Simulation summary

When an Al substitutional on Mg (Al_Mg) in monoclinic BaMgSiS₄ (P2₁/m, #11) (1/4 substitution) is calculated with PBEsol+D3(BJ) (remark: doubtful: it includes the strain energy of another functional's geometry), the substitution energy is 2.40 eV.

When monoclinic Pd₄Pt₂CoAl₂ (Cm, #8) is calculated with r²SCAN, the calculated band gap is 0.00 eV.

We ran PBEsol on a neutral Ni-on-Fe antisite (next to 3 Fe, 8 Ni and 1 Pd) in Fe4PdNi7 (P-1) (24-atom cell) and found that its density of states within about 0.4 eV of the Fermi level is 1.023 states/eV per atom, its spin polarisation near the Fermi level is -54.44 %, its net spin moment of the cell is 28.91 μB and its largest spin moment on one atom is 2.748 μB.

We ran HSE06 on hexagonal Pd2Ge (P-62m) and found that its density of states within about 0.4 eV of the Fermi level is 0.181 states/eV per atom.

We ran r²SCAN on a neutral missing Cd atom (v_Cd) (site 3 of 3) in monoclinic Cd₃ZnS₄ (Cc, #9) (32-atom supercell, elemental reference states) and found that its formation energy is 4.41 eV.

When tetragonal SrAu₂ZnSn(100) surface (I4̄m2, #119) (6.6 Å thin film) is calculated with r²SCAN, the surface energy is 0.81 J/m2.

When a Pd substitutional on Cu (Pd_Cu) (site 1 of 2) in orthorhombic Cu₃PS₄ (Pmn2₁, #31) (1/12 substitution) is calculated with r²SCAN+rVV10, the net spin moment of the cell is 1 μB and the largest spin moment on one atom is 0.387 μB.

We ran LDA on the (100) surface of TiCoPtGa (I-4m2) (3.9 Å film) and found that its work function is 4.41 eV.

We ran r²SCAN-L on a Na substitutional on Si (Na_Si) in tetragonal Zn₂SiO₄ (I4̄2d, #122) (1/6 substitution) (remark: doubtful: it includes the strain energy of another functional's geometry) and found that its substitution energy is 10.07 eV.

We ran AM05 on trigonal KCaSbI₆ (P312, #149) (remark: doubtful: it includes the strain energy of another functional's geometry) and found that its formation energy is -1.21 eV/atom.

We ran SOGGA11 on a Cl substitutional on Se (Cl_Se) (4-fold site) in orthorhombic BaScCuSe₃ (Cmcm, #63) (1/18 substitution) and found that its substitution energy is 0.90 eV.

We ran r²SCAN on the (10-10) surface of BaAg2Al (R-3m) (7.9 Å film) and found that its mean distance to the nearest neighbour is 2.827 Å, its distance between the film's outermost nuclei is 6.447 Å and its shortest distance between two atoms is 2.601 Å.

When a Ge substitutional on O (Ge_O) in scheelite-type LuVO₄ (I4₁/a, #88) (1/16 substitution) is calculated with PBEsol+U (remark: doubtful: differences from other cells or methods may come from unequal k-meshes, smearings or other settings), the largest spin moment on one atom is 1.827 μB.

When neutral Ca on the Zn site (Ca_Zn) in orthorhombic Ca₂Ni₂Zn (Immm, #71) (40-atom supercell, elemental reference states) is calculated with PBEsol, the formation energy is 1.44 eV.

When a two-dimensional crystal of monoclinic ZrSnSe₄ (P2/c, #13) (layer number N = 1) is calculated with rev-vdW-DF2, the electron affinity is 5.66 eV.

We ran SCAN+rVV10 on a neutral Sb-on-Hf antisite (15-fold site) in Hf10PtSb5 (C2) (32-atom cell, from the pure elements) (remark: doubtful: it includes the strain energy of another functional's geometry) and found that its formation energy is 1.67 eV.